Calculated properties

Task: estimate the HISS result for ZnC4H2O4 [C2/c, monoclinic].
Answer: computed widest gap near the Fermi level 5.755 eV and computed gap between filled and empty levels 5.755 eV